Calculated properties

Q: What does r²SCAN molecular dynamics give for the recoil ejection of F from the surface of initially clean MgO(100) in which O is replaced by 2 F, 0.7 per square nanometre (single recoil event of 15.3 eV, F knocked outward at 0° to the surface normal, starting 1.86 Å below the highest atom, 5 F-Mg bonds to the substrate, 1.41 nm² supercell at 0 K)?
A: The height gained by the fluorine atom after 4.37 fs is 0.54 Å, the height gained by the fluorine atom after 9.06 fs is 1.07 Å, the height gained by the fluorine atom after 13.37 fs is 1.50 Å, the height gained by the fluorine atom after 19.73 fs is 2.07 Å, the height gained by the fluorine atom after 25.43 fs is 2.53 Å and the height gained by the fluorine atom after 32.48 fs is 3.04 Å.